r²SCAN run on Tc7Ni9 (I4/mmm) finished: cell volume per atom = 12.2 A^3/atom
r²SCAN run on Mg3CuGa3 (C2/m) finished: net transport spin polarization along the majority-spin direction = 0.00 %, smallest unscreened plasma frequency for any polarisation direction = 4.75 eV, intraband plasma frequency maximised over crystal directions = 6.49 eV, product of bulk resistivity and electron mean free path = 14.3 10⁻¹⁶ Ω m², best-axis ρλ product = 11.2 10⁻¹⁶ Ω m², ρλ figure of merit along the least favorable axis = 18.0 10⁻¹⁶ Ω m²
r²SCAN run on W2AlB2 (Cmmm), (111) facet finished: surface energy γ = 2.51 J/m^2
r²SCAN run on NiRhGe4 (P4/mmm), (100) facet, spin-restricted finished: vacuum work function = 4.72 eV
r²SCAN run on La3Bi2Te (C2/m) finished: crystal density = 7.39 g/cc, decomposition energy (negative if stable) = -1 meV per atom, atomization energy per atom = 4.62 eV atom⁻¹, Fermi-level density of states = 0.37 per eV per atom
r²SCAN run on Ti4Zn3Al (Pmmm) finished: net magnetization = 0.00 Bohr magnetons per atom
AMSET without the carriers' screening of phonons (r2SCAN's bands fitted to HSE06's, with spin-orbit coupling) run on ordered Mg0.25Zn0.75S (P-43m) finished: AMSET-calculated electron mobility μe at 600 K = 66 cm² V⁻¹ s⁻¹, maximum n-type power factor at 600 K (AMSET) = 3.3 μW/(cm K²), n-type Seebeck coefficient S (10¹⁹ cm⁻³, 600 K, AMSET) = -196 μV K⁻¹, peak n-type ZT at 600 K with an assumed lattice thermal conductivity = 0.17, μe (AMSET, 600 K, second-best axis) = 66 cm² V⁻¹ s⁻¹, electron POP scattering rate at 600 K (undoped crystal) = 107.6 per ps
r²SCAN run on KTaOBr4 (C2) finished: crystal density = 4.64 g/cc, decomposition energy (negative if stable) = -8 meV per atom, atomization energy per atom = 4.19 eV atom⁻¹
r²SCAN run on CuAl2Se3I (Cm) finished: highest principal lattice thermal conductivity (LTC) at 300 K from an r2SCAN phonon BTE calculation = 6.47 W/m-K
the bands' velocities (r2SCAN, with PBEsol's spin-orbit correction) run on Pb4As3 (R-3m) finished: intraband plasma energy at the r2SCAN level = 3.73 eV
r²SCAN run on SrAlTaO5 (C2/c), (20-1) facet finished: surface energy γ = 1.21 J/m^2
r²SCAN run on ScHf4N4 (I4/m) finished: ratio of the two largest principal plasma energies (smaller/larger) = 0.82, flat-surface solar absorptance = 37 %, light transmittance τv of a layer of thickness 200 nm under daylight illumination = 0.00 %, localised surface plasmon Q factor (−ε1/ε2) for 555 nm light = 0.63, optical reflectance for 555 nm light = 65 %, reflectivity difference ΔR between polarisations at λ = 555 nm = 11 points